Simulation summary

formula, symmetry, case, theory, remark, result
"cleavage of hydrogen from surface-bound CNH2, with CNH and H both staying adsorbed, on θ-CuAl2(001) terminated by aluminum", -, -, rev-vdW-DF2, -, TS N···H distance (bond cleavage) 1.63 Å; magnitude of the imaginary frequency at the transition state in the rigid-slab approximation 933 cm-1; net Bader charge of the adsorbate at the transition state -2.37 e; zero-point energy correction to the forward activation energy -0.22 eV
"TiO2 (anatase, 8 f.u.) with 2 of the Ti sites occupied by Bi and 1 of the O sites vacant", -, "stress-free P-1 cell, most stable atomic arrangement found", DD-PBE0 on r²SCAN+rVV10 geometries, not checked against measurements; the anatase cell is probably only metastable, calculated energy gap 3.69 eV
elementary step MoO2Cl2* + Al* → MoO2Cl* + AlCl* on Mo(111), -, -, harmonic transition-state theory on rev-vdW-DF2, this method missed its lab check on barriers, "log10 of the forward rate constant in site⁻¹ s⁻¹ at 200 °C and unit coverages 7.0; log10 of the forward rate constant in site⁻¹ s⁻¹ at 300 °C and unit coverages 8.0; log10 of the forward rate constant in site⁻¹ s⁻¹ at 400 °C and unit coverages 8.7; log10 of the site-normalized backward rate constant in s⁻¹ at unit coverages, 300 °C 5.1"
Cu3Al, Pmmn, "jump of one host Cu atom into a neighboring Cu vacancy, 2.57 Å jump with fractional vector 0, -0.25, 0.5, from the 2b Cu site to the 4e Cu site, with the a axis shorter than b", RPBE, not checked against measurements, activation barrier for the jump 0.57 eV; reverse migration barrier 0.61 eV
the aqueous cleavage of the Si-N bond of Si(NH2)2(OH)-NHSiH3 (a cluster model of silicon nitride) by HF, -, "3 further explicit waters, etchant at 1 mol/L, associative path", B3LYP-D4/C-PCM, "this method missed its lab check; probably overstates the barrier, as another protonated group would leave first; ωB97M-V's Si-N barriers are far below those from measured etch rates", "Gibbs free energy rise ΔG (25 °C, between the two barrier-defining points of ωB97M-V) 46.4 kJ mol⁻¹"
3C-SiC, -, "complex formed by a C vacancy and N substituting for C, most stable configuration of each charge state", r2SCAN, one charge would lose its carrier to a band; not checked against measurements, "(0/-) level relative to the valence band maximum 1.78 eV; shift per unit pressure of the (0/-1) defect level measured from the valence band edge, E_T − E_V 7 meV/GPa; shift per unit pressure of the (0/-1) trap depth measured from the conduction band edge, E_C − E_T -10 meV/GPa"
amorphous InGaZnO4 of low density (4.75 g/cm³), -, "O atom (bonded to 1 In, 1 Ga and 1 Zn; 3.20 Å from the defect) at an O vacancy holding one H (charge -1; as H on metal; the missing O was bonded to 1 Ga and 3 Zn; nearest metals Ga at 1.7 Å, Zn at 1.8 Å, Zn at 2.1 Å, Ga at 3.7 Å and In at 3.7 Å)", HSE06 on r²SCAN geometries, "such values missed their lab check; a learned potential made the glass; it may ionize in a larger cell; metals trap two of the electrons, and in HSE06 such forms are almost never as stable as charge +1", C_Q (e²qQ/h) of ¹⁷O 5.56 MHz
HF2⁻-mediated Ge–Si bond scission in the SiGe model cluster Ge(SiH3)3-SiH3 in water, -, "adduct-free direct pathway, 1 M etchant, 3 added explicit waters", PBE0-D3(BJ)/SMD//B3LYP-D4, this method missed its lab check; the change with temperature is unreliable; ωB97M-V's barriers for Ge and SiGe are far above those from measured etch rates, "log10 k (Eyring, per bond, k in s⁻¹, 80 °C, 1 M etchant) -16.2"
HfO2 (polar orthorhombic Pca2₁) doped with Sr on 6.25% of the cation sublattice and charge-balanced by vacancies on 3.12% of O sites, -, "single-domain (001) epitaxial film at +2% in-plane biaxial strain, single Hf30Sr2O62 SQS, 1 ∥ long axis, 3 ∥ polarization defined relative to the fluorite phase", PBEsol, not checked against measurements, e33 -1.93 C/m²; e31 -2.72 C/m²; e32 -2.02 C/m²; e15 -0.72 C/m²; e24 0.28 C/m²
"non-crystalline Ta2O5 with 4.7 OH nm⁻², on which O-H* + MoF6 → O-MoF5* + HF has taken place", -, "H2 adsorbed, supercell area of 1.27 nm²", transition-state theory on r²SCAN+rVV10, not checked against measurements; one patch of a glass that a learned potential made; the precursor's own reaction is doubtful; the slab has a lower form, "lg(A/s⁻¹) for desorption of the undissociated molecule, T = 250 °C 12.8; log10 k_des (k_des in s⁻¹) for desorption of the intact molecule at 150 °C 12.9; log10 k_des (k_des in s⁻¹) for desorption of the intact molecule at 250 °C 12.9; log10 k_des (k_des in s⁻¹) for desorption of the intact molecule at 350 °C 12.9; log10 k_des (k_des in s⁻¹) for desorption of the intact molecule at 450 °C 12.9"
a free-standing (101) film of 8 cation layers cut from polar orthorhombic (Pca21) Hf0.5Zr0.5O2, -, "polar axis c, Hf and Zr in alternate planes, with 2 H2O taken up on each face per 37 Å² cell", PBEsol on r²SCAN+rVV10 geometries, not checked against measurements; includes the effect of the field from its faces' net charge; it may have no barrier to the lower form; only metastable, "surface excess energy per unit area relative to the parent crystal and gaseous H2O at 0 K, averaged over both sides 0.424 J m-2; relative energy ΔE taking the bulk m-phase (P21/c) and isolated H2O at 0 K as zero 177.0 meV per cation"
"AlHMe2 adsorbed on hydroxylated α-Al2O3(0001), with 15.3 bridging OH per nm²", -, "coverage 0.73 × 10¹⁴ cm⁻², molecular state", r²SCAN+rVV10, -, minimum Al-O distance between adsorbate Al and surface O 1.90 Å; largest Δd(Al-H) on adsorption 0.039 Å; largest Δd(Al-C) on adsorption 0.038 Å
In2O3 in the amorphous phase, -, "In atom (bonded to 5 O at 2.06 to 2.32 Å), no defects, quench #3", LAK on r²SCAN geometries, "such values missed their lab check, which had only other elements; a learned potential made the glass", ¹¹⁵In quadrupole coupling C_Q (eQV_zz/h) -183 MHz
W at the coincidence interface of Ru(0001) with Ta-terminated WC-type TaN(0001), -, "one solute atom per 1.01 nm², matched at 16:13 surface cells, rotated by 13.9°, TaN strained by 2.2% and 2.2%", PBEsol, "the same calculation in r2SCAN missed its lab check; an idealized interface, with no sites tried inside the TaN; the conductor would break within itself first", "effect of solute on work of separation, per solute atom, Rice-Wang (positive = cohesion-enhancing, negative = embrittling), TaN-side fracture surface carrying the solute 2.11 eV"
non-crystalline In-Zn oxide of metal composition In:Zn = 1:1, -, "In atom (bonded to 6 O; to 5 O without the defect; 2.78 Å from the defect) at an O vacancy holding two H (charge +2; as one H on metal and a hydroxyl; the missing O was bonded to 4 In; nearest metals In at 2.0 Å, In at 2.1 Å, In at 2.4 Å, In at 2.6 Å and In at 3.5 Å)", LAK on r²SCAN geometries, "such values missed their lab check, which had only other elements; a learned potential made the glass", ¹¹⁵In quadrupole coupling C_Q (eQV_zz/h) 284 MHz
first transition state in the aqueous oxidation of the Si-H bond of Si(GeH3)(OH)2-H (a cluster model of SiGe) by HO2⁻, -, "3 further explicit waters, etchant at 1 mol/L, multistep oxidation; at this point: Si-O forms", ωB97M-V/SMD//B3LYP-D4, -, Wiberg bond order between the central Si and the leaving H 0.82; IAO atomic charge at the Si centre 1.26 e; charge of the departing H atom in the intrinsic atomic orbital basis -0.25 e; Wiberg bond order (WBO) of the forming silicon–oxygen bond 0.18
"Si2H6/hydroxylated m-HfO2(-111), OH density 2.3 nm⁻² terminal and 2.3 nm⁻² bridging", -, "coverage 0.76 × 10¹⁴ cm⁻², molecular state", r²SCAN+rVV10, -, vacuum-level change caused by the adsorbate 0.26 eV
amorphous indium gallium zinc oxide with an atomic ratio of In:Ga:Zn = 4:2:3, -, "O atom (bonded to 4 In; 2.87 Å from the defect) at an O vacancy holding one H (charge +1; as H on metal; the missing O was bonded to 2 In and 1 Zn; nearest metals In at 2.0 Å, Zn at 2.1 Å, In at 2.1 Å, Ga at 3.5 Å and In at 3.5 Å)", r2SCAN, "not checked against measurements; a learned potential made the glass; without the cell's charged background, about 0.2 eV higher per unit of positive charge; with the core hole its sign may differ", O 1s XPS binding energy shift (initial-state approximation) referenced to the mean of all O sites in the defect-free film 0.56 eV; initial-state O 1s core-level binding energy shift relative to the same atom in the defect-free structure 0.12 eV
Mo3Si, No. 223, -, r2SCAN, -, "bulk modulus B (uniform strain, no internal relaxation) 265 GPa"
the Σ57 (558)[1-10] symmetric tilt grain boundary in bcc Nb, -, -, PBEsol + Landauer transport, the same calculation in r2SCAN missed its lab check, areal resistance 0.488 fΩ m²; mean electron reflectance 48.0 %; area-normalized Landauer conductance 0.9855 ×10¹⁵ S/m²
"polar orthorhombic (Pca2_1) Hf0.5Zr0.5O2, Sn on 6.25% of cation sites, uncompensated O vacancies on 1.56% of O sites", -, "zero external stress, one Hf15Zr15Sn2O63 SQS supercell, one domain, index 1 for the long axis and 3 for the polar axis, pointing along P relative to fluorite", LDA, not checked against measurements, e33 -1.57 C/m²; e31 -1.46 C/m²; e32 -1.66 C/m²; e15 -0.21 C/m²; e24 0.70 C/m²
TiN, Fm-3m, Hf on Ti's site at the coherent twin boundary through the cations on (111), RPBE on r²SCAN geometries, not checked against measurements, segregation energy at the site closest to the fault plane (negative = bound) -0.212 eV
solid Mo(C4H6)3 (C4H6 has SMILES C=CC=C), -, "disordered molecular crystal modeled as ordered, space group P63/m, 2 formula units in the primitive cell", rev-vdW-DF2, this method missed its lab check on differences between like compounds, zero-point energy contribution to the sublimation enthalpy -1.9 kJ mol⁻¹
amorphous indium gallium zinc oxide with an atomic ratio of In:Ga:Zn = 4:1:1, -, "O atom (bonded to 4 In; 3.77 Å from the defect) at interstitial H (charge +1; as a hydroxyl; nearest metals In at 2.4 Å, In at 2.6 Å, In at 2.7 Å, Zn at 2.7 Å and In at 3.1 Å)", r2SCAN, "not checked against measurements; a learned potential made the glass; without the cell's charged background, about 0.2 eV higher per unit of positive charge; with the core hole its sign may differ", O 1s XPS binding energy shift (initial-state approximation) referenced to the mean of all O sites in the defect-free film -0.08 eV; initial-state O 1s core-level binding energy shift relative to the same atom in the defect-free structure 0.18 eV